{"formula": "Cu2GeTe3", "sg": "Imm2", "case": "(010) slab, 18.8 Å thick layer", "xc": "r²SCAN+SOC", "work function [eV]": 4.65}